DFT results

When ordered In0.5Ga0.5Bi (space group P4/mmm) (+1.5% equibiaxial strain in (001)) is calculated with MS2, the density of states N(E) averaged over approximately E_F ± 0.2 eV is 0.543 states/eV per atom and the Fermi-surface average of v_F is 9.228 10⁵ m/s.
When ScCu2PS2 (space group I4/mmm) (-3% uniaxial strain along [100]) is calculated with PET-OMAD-S (machine-learned potential), the V/N is 18 Å^3/atom.